1. tetragonal (P42/nmc) HfO2 with Y on 6.25% of the cation sites and compensating vacancies on 1.56% of the O sites, clamped to the polar phase's (111) plane at 0% biaxial strain, in its own lowest orientation, one quasi-random Hf30Y2O63 cell: DFT (PBEsol) (remark: the same calculation in r2SCAN+rVV10 missed its lab check) energy relative to the polar Pca21 film 36.6 meV per formula unit
2. vacancy-compensated Sr-doped Hf0.5Zr0.5O2 (monoclinic, P21/c) with 3.12% Sr on cation sites and 1.56% vacancies on O sites, Zr16Hf15SrO63 SQS supercell, one configuration, matched to the polar phase's (111) plane at +2% biaxial strain, own lowest-energy orientation: DFT-LDA (remark: not checked against measurements) energy relative to the polar Pca21 film -7.1 meV per formula unit
3. orthorhombic Hf0.5Zr0.5O2 (space group Pbca, antipolar), Hf16Zr16O64 SQS supercell, one configuration, matched to the polar phase's (101) plane at 0% biaxial strain, own lowest-energy orientation: r²SCAN+rVV10 (remark: not checked against measurements) energy relative to the polar Pca21 film -15.7 meV per formula unit